Simulation summary

rev-vdW-DF2 gives the dissociation of adsorbed CH3NCHC(CH2)O into adsorbed CH3NCH and CH2CO on Ni/Si-terminated NiSi(010) (lattice parameters b < a < c) a stretched C–C distance of the dissociating bond in the transition state of 2.06 angstrom, a magnitude of the imaginary vibrational wavenumber at the saddle point, slab kept rigid of 273 cm⁻¹, a net atomic Bader charges summed over the adsorbate in the transition state of -2.19 e and a zero-point energy correction to the forward activation energy of -0.07 eV.